Computed values

Within HSE06, a (11-20) film of Bi (about 12 Å thick, with In for the outermost Bi) (remark: doubtful: this k-mesh is coarse for a metal) is found to have a workfunction of 3.85 eV.
Within PBE, the (11-20) surface of CoCu (P-6m2) (8.6 Å film) is found to have a workfunction of 3.92 eV.
LaAuGe(11-20) (P6_3mc) (4.5 Å thick film) was studied in PBEsol, where its workfunction equals 3.87 eV.
An atomically thin sheet of TaPbPCl (P3m1) (3-layer slab) was studied in rSCAN (remark: doubtful), where its workfunction equals 3.93 eV.
A substitutional P impurity at the Se site in a sheet of MoSe2 (4.17% P substitution) was studied in PBEsol (remark: doubtful), where its workfunction equals 5.39 eV.
Within r²SCAN, LuAuGe(11-20) (P6_3mc) (4.4 Å thick film) is found to have a workfunction of 4.21 eV.
Ga2BAsSb2(100) (Imm2) (5.9 Å thick film) was studied in PBEsol, where its workfunction equals 4.75 eV.
Within PBEsol, the (110) surface of CoCuAl (F-43m) (3.9 Å film) is found to have a workfunction of 4.37 eV.
rock salt InAs(001) (8.5 Å thick film) was studied in PBEsol, where its workfunction equals 4.75 eV. As measured, InAs (F-43m) has a work function of 4.55 eV (300 K, photoelectric emission).
Within LDA, MoSi(001) (P2_13) (4.8 Å thick film) is found to have a workfunction of 5.12 eV.
Ni2AlAs(010) (Pmc2_1) (5.7 Å thick film) was studied in optB88-vdW, where its workfunction equals 4.74 eV.
Within WC, Mo2N(10-11) (R-3m) (9.8 Å thick film) is found to have a workfunction of 3.70 eV. Experiment gives Mo2N (phase not stated) a work function of 5.33 eV.
TiCo2Al2(110) (I4mm) (7.9 Å thick film) was studied in revPBE, where its workfunction equals 4.15 eV.
Within PBE, the (11-20) surface of Nb2CN (P3m1) (4.9 Å film) is found to have a workfunction of 3.99 eV.
An atomically thin sheet of NbWTe4 was studied in PW91, where its workfunction equals 4.90 eV.
Ti2InC(11-20) (P6_3/mmc) (4.7 Å thick film) was studied in PBEsol, where its workfunction equals 3.84 eV.
Within r²SCAN, the (11-20) surface of AuCuSnBi (P3m1) (4.4 Å film) (remark: doubtful) is found to have a workfunction of 4.37 eV.
Cu3Sn(0001) (P6_3/mmc) (10.8 Å thick film) was studied in PBE, where its workfunction equals 4.54 eV.
A sheet of Janus PtSSe (P3m1) (3 layers) was studied in LDA (remark: doubtful), where its workfunction equals 5.80 eV.
AuAg(11-20) (R-3m) (7.3 Å thick film) was studied in PBE, where its workfunction equals 4.64 eV.
Within LDA, Fe2Ni3(001) (Immm) (19.0 Å thick film) is found to have a workfunction of 4.26 eV.
Within PBEsol, the (111) surface of Ni (Fm-3m) (4.0 Å film) is found to have a workfunction of 5.19 eV. In the lab, it shows a work function of 5.22 eV (fcc, single crystal, (111) face, thermionic emission).
Si5CGe4(100) (Imm2) (7.5 Å thick film) was studied in PBEsol, where its workfunction equals 4.76 eV.
A (101) film of Hf2Si (about 10 Å thick, with Ge for the outermost Si) was studied in PW91+SOC, where its workfunction equals 3.50 eV.